{"compound": "Hf2O7V2", "space_group": "C2/m", "method": "DFT (r2SCAN)", "mean distance from the Hf site to its 5 nearest neighbours [Å]": 2.013}